Computed values

| Crystal | Symmetry | Case | Method | Result |
|---|---|---|---|---|
| tetragonal LiCuBe7 | I4_1md | spin-orbit: if heavy | r²SCAN | r2SCAN resistivity of a square wire of width 8 nm at room temperature, including any spin-orbit correction 21.2 uOhm cm |
| trigonal Sc3P2S | P-3m1 | spin-orbit: if heavy | r²SCAN | r2SCAN resistivity of a square wire of width 8 nm at room temperature, including any spin-orbit correction 36.3 uOhm cm |
| tetragonal Y2AlGe2 | P4/mbm | spin-orbit: if heavy | r²SCAN | r2SCAN resistivity of a square wire of width 8 nm at room temperature, including any spin-orbit correction 61.0 uOhm cm |
| hexagonal MgZrTiB6 | P6mm | spin-orbit: if heavy | r²SCAN | r2SCAN resistivity of a square wire of width 8 nm at room temperature, including any spin-orbit correction 29.2 uOhm cm |
| orthorhombic MgCuZn | Imma | spin-orbit: if heavy | r²SCAN | r2SCAN resistivity of a square wire of width 8 nm at room temperature, including any spin-orbit correction 14.3 uOhm cm |
| cubic Cu7Al | Fm-3m | - | r²SCAN | r2SCAN resistivity of a square wire of width 8 nm at room temperature, including any spin-orbit correction 13.3 uOhm cm; Drude scattering time τ at room temperature 22.3 fs; electrical resistivity due to phonon scattering at 77 K in the Ziman approximation, using r2SCAN with any correction for spin-orbit interaction 0.52 uOhm cm; unscreened plasma frequency ω_p from the r²SCAN functional 7.89 eV; temperature coefficient of the phonon-limited resistivity at room temperature (r2SCAN, with any spin-orbit correction) 0.367 % per K; ρ_max/ρ_min over directions (r2SCAN, SOC-corrected where applicable) 1.00 |
| Ni3CdGaGe | P-6m2 | spin-orbit: if heavy | r²SCAN | r2SCAN resistivity of a square wire of width 8 nm at room temperature, including any spin-orbit correction 9.9 uOhm cm |
| monoclinic TiGeSi | C2/c | - | r²SCAN | r2SCAN resistivity of a square wire of width 8 nm at room temperature, including any spin-orbit correction 25.7 uOhm cm; electron transport relaxation time τ_tr at room temperature (Drude model, r2SCAN, incl. any SOC correction) 13.8 fs; electrical resistivity due to phonon scattering at 77 K in the Ziman approximation, using r2SCAN with any correction for spin-orbit interaction 1.27 uOhm cm; plasma frequency (r2SCAN, with any SOC correction) 5.18 eV; temperature coefficient of the phonon-limited resistivity at room temperature (r2SCAN, with any spin-orbit correction) 0.397 % per K; ρ_max/ρ_min over directions (r2SCAN, SOC-corrected where applicable) 1.15 |
| Si12BC11 | P3m1 | spin-orbit: if heavy | r²SCAN | r2SCAN resistivity of a square wire of width 8 nm at room temperature, including any spin-orbit correction 96.9 uOhm cm |
| tetragonal Ni3CdZn2Al12 | P4/mmm | spin-orbit: if heavy | r²SCAN | r2SCAN resistivity of a square wire of width 8 nm at room temperature, including any spin-orbit correction 16.6 uOhm cm |
| monoclinic Sc3AsSe2 | C2/c | spin-orbit: if heavy | r²SCAN | r2SCAN resistivity of a square wire of width 8 nm at room temperature, including any spin-orbit correction 40.4 uOhm cm |
| hexagonal TiMo2C3 | P6_3/mmc | spin-orbit: if heavy | r²SCAN | r2SCAN resistivity of a square wire of width 8 nm at room temperature, including any spin-orbit correction 48.5 uOhm cm |
| cubic FeRuSi2 | Fm-3m | spin-orbit: if heavy | r²SCAN | r2SCAN resistivity of a square wire of width 8 nm at room temperature, including any spin-orbit correction 34.1 uOhm cm |
| monoclinic Sc6C2O2N | C2/m | spin-orbit: if heavy | r²SCAN | r2SCAN resistivity of a square wire of width 8 nm at room temperature, including any spin-orbit correction 48.0 uOhm cm |
| tetragonal LiSc2Al5 | I4/mmm | spin-orbit: if heavy | r²SCAN | r2SCAN resistivity of a square wire of width 8 nm at room temperature, including any spin-orbit correction 28.2 uOhm cm; phonon-limited resistivity–density product at room temperature 35.0 μΩ cm g/cm³ |
| hexagonal Mg2InB2 | P6_3/mmc | spin-orbit: if heavy | r²SCAN | r2SCAN resistivity of a square wire of width 8 nm at room temperature, including any spin-orbit correction 17.3 uOhm cm |